Computed values

Compound, Symmetry, System, Theory, Remark, Relative change in volume ΔV/V_0 [%]
As3GaIn4Sb2, R3m, at 3 GPa, DFT-r2SCAN, -, -5.038
Mg5O6Zn, P4/mmm, at 3 GPa, DFT-r2SCAN, -, -1.649
HfSSe, P3m1, at 1.5 GPa, r2SCAN+D3(BJ), -, -4.130
Al3As4In2P, I-4m2, at 4 GPa, DFT-r2SCAN, -, -4.933
Hg2Se3Zn, P3m1, at 8 GPa, DFT-PBEsol, -, -10.75
chalcopyrite copper aluminum telluride, -, at 1 GPa, DFT-PBEsol, -, -1.642
BeTe3Zn2, P3m1, at 0.5 GPa, DFT-HSE06, -, -0.952
ordered Mg0.5Hg0.5Te, Pmn2_1, at 4 GPa, DFT-HSE06, doubtful: two programs disagree under PBEsol, -8.216
hexagonal cadmium(II) telluride, -, at 2 GPa, DFT-r2SCAN, -, -4.343
HfNi2Si2, I4/mmm, at 5 GPa, DFT-r2SCAN, -, -2.475
Pt2S2Te4Zr, P3m1, at 1 GPa, r2SCAN+rVV10, -, -2.751
ordered In0.5Ga0.5Se, P3m1, at 0.5 GPa, HSE06+D3, -, -2.301
zircon-type lanthanum orthovanadate, -, at 3 GPa, DFT-r2SCAN, -, -2.461
As2BiCsZn4, P4/mmm, at 0.5 GPa, DFT-r2SCAN, -, -1.459
CaZnSn, P63mc, at 1 GPa, DFT-r2SCAN, -, -1.878
As2GeSnTe4Ti4, I-42m, at 1.5 GPa, r2SCAN+D3(BJ), -, -1.510
TiAs (titanium monoarsenide), P6_3/mmc, at 5 GPa, DFT-r2SCAN, -, -3.598
GaIn3SSe3, R3m, at 1 GPa, r2SCAN+D3(BJ), -, -3.290
NaMgAsO4, I-4, at 10 GPa, DFT-r2SCAN, -, -15.96
B2HfRu2, I4/mmm, at 4 GPa, DFT-r2SCAN, -, -1.499
Co6LuScTi4, I4/mmm, at 5 GPa, DFT-r2SCAN, -, -3.348
Ru2Ge3, P-4c2, at 12 GPa, DFT-HSE06, -, -5.382
Co2Ge2Ni, R3m, at 8 GPa, DFT-r2SCAN, -, -4.074
HfZrMoRh, P4mm, at 9 GPa, DFT-r2SCAN, -, -4.645
2H-WSe2, P63/mmc, at 1 GPa, r2SCAN+D3(BJ), -, -2.106
AlNi6Zr, P4/mmm, at 4 GPa, DFT-r2SCAN, -, -1.947
AlAs2Ga2P, I-4m2, at 1 GPa, DFT-r2SCAN, -, -1.228
Al2O6W, P-31m, at 5 GPa, DFT-r2SCAN, -, -1.770
AlN4Sc2Y, R-3m, at 9 GPa, DFT-HSE06, -, -3.870
CaBiO3, R3, at 15 GPa, DFT-r2SCAN, -, -11.93
Cd4Zn3S6Se, R3m, at 2 GPa, DFT-HSE06, -, -2.979
Ag2Cu3Ta, P4mm, at 8 GPa, DFT-r2SCAN, -, -4.759